{"formula": "InGaZnO4 (amorphous, quench rate = 270 K/ps)", "case": "In atom (bonded to 5 O; to 6 O without the defect; 2.42 Å from the defect) at an O vacancy (charge 0; the missing O was bonded to 2 In and 1 Zn; nearest metals Zn at 1.7 Å, In at 1.9 Å, In at 2.4 Å, Zn at 2.9 Å and Zn at 3.1 Å)", "xc": "r2SCAN", "remark": "such values missed their lab check, which had only other elements; a learned potential made the glass; the sign means little, as η is near 1", "¹¹⁵In quadrupolar coupling constant C_Q [MHz]": -119, "asymmetry η_Q of the quadrupole coupling tensor": 0.96}